{"compound": "methylated amorphous SiO2 (a model of SiOCH), with 2.8 Si-CH3 and 1.4 OH per nm², carrying the product of O-H* + Ru(dmbd)(CO)3 → O-Ru(CO)3(dmbd·H)*", "system": "reaction Ru(CO)3(dmbd·H)* + H2 → Ru(CO)2(dmbd·H)(H2)* + CO, 1.45 nm² surface unit cell, gas-phase pressure of 10 Pa", "method": "transition-state theory on HSE06-D3(BJ)//r²SCAN+rVV10", "remark": "not checked against measurements; one patch of a glass that a learned potential made; the ligand could probably leave far faster unaided; the saddle may be that of another motion; the slab may have a lower form; with estimated vibrations", "log10(k/s⁻¹) from the adsorbed state at 250 °C": -2.1}
{"compound": "amorphous HfO2 with 6.7 OH per nm²", "system": "reaction O-H* + HfCp(OMe)3 → O-Hf(C5H5)(OMe)2* + MeOH (HfCp(OMe)3 = (cyclopentadienyl)trimethoxohafnium) at a full inhibitor layer of bis(dimethylamino)dimethylsilane (bound by SiMe2(NMe2)2 + H* → SiC4H12N* + C2H7N; 1.7 per nm²), 1.19 nm² cell, gas at 10 Pa", "method": "transition-state theory on optB88-vdW//r²SCAN+rVV10", "remark": "not checked against measurements; from a constrained structure, not a true saddle; includes a rearrangement of the surface; one patch of a glass that a learned potential made; the top may be a constrained point on the way into the layer; with estimated vibrations", "log10(k/s⁻¹) from the adsorbed state at 250 °C": -0.9}
{"compound": "amorphous Si3N4 with 4.3×10¹⁴ cm⁻² NH2 and 4.3×10¹⁴ cm⁻² NH", "system": "reaction [C5H7O2]* + Ru(EtCp)(dmpd) → dmpd* + [C5H7O2]Ru(EtCp) (Ru(EtCp)(dmpd) = (2,4-dimethylpentadienyl)(ethylcyclopentadienyl)ruthenium) at a full inhibitor layer of acetylacetone (enol) (bound by Hacac + NH2* → C5H7O2* + NH3; 3.4 per nm²), 1.16 nm² surface unit cell, gas-phase pressure of 10 Pa", "method": "transition-state theory on HSE06-D3(BJ)//r²SCAN+rVV10", "remark": "not checked against measurements; a structure isn't fully relaxed; from a constrained structure, not a true saddle; its edge-sharing tetrahedra may be unusually reactive; one patch of a glass that a learned potential made; the slab has a lower form; with estimated vibrations", "log10(k/s⁻¹) from the adsorbed state at 250 °C": -67.8}